Computed values

* monoclinic HfO2 [P21/c], Ba on Hf's site, net spin 0 μB at charge 0 and 1 μB at charge -1: DFT-r2SCAN (remark: one charge is never the lowest (negative U)) generalised configuration coordinate offset ΔQ between the 0 and -1 charge states 5.03 amu^½ Å, peak atomic displacement for the 0/-1 charge-state pair 0.48 Å